- RbPuF₄ (Pnma, No. 62): r²SCAN+U magnetic moment per atom 0.00 μ_B/atom
- Ru2AlSn (P4/mmm): DFT-r2SCAN tin 5p occupation number per atom 2.4, Sn 5p-band center vs. E_F (occupied states) -4.48 eV